DFT results

Ni2Ag5 (space group C2/m) was studied in PBEsol, where its lowest optical phonon at the zone centre (negative if imaginary) equals 83.28 cm⁻¹. Within r2SCAN, Pb$_{3}$S$_{4}$ (space group Pbam) is found to have a lowest optical phonon at the zone centre (negative if imaginary) of 19.35 cm⁻¹.